DFT results

A surface Al atom (bonded to 5 O; 1.5 Å below the adsorbate-free surface's top heavy atom) beside reacted BCl3 (split into BCl2 (on Al and O) and Cl (on Al)) on clean α-Al2O3(0001) (adsorbed at a surface density of 0.73 × 10¹⁴ per cm²) was studied in HSE06 ΔSCF on r2SCAN+rVV10 geometries (remark: its lab check passed, but had no case like this; other products may be lower), where its XPS chemical shift of Al 2p3/2 from the substrate component equals 0.31 eV.